Simulation summary

Formula  Symmetry  Functional  Remark  Result
LiMn2P5O16  Pc  r2SCAN+U  the magnetic order is undecided  largest atomic magnetic moment 3.35 μ_B; saturation magnetisation μ_0M_s 0.31 T; FM stabilisation energy against the most favourable competing order 0.0 meV per magnetic atom
2H-MoSe2  P63/mmc  r2SCAN+rVV10  -  shear modulus G 35 GPa; Young's modulus of elasticity 85 GPa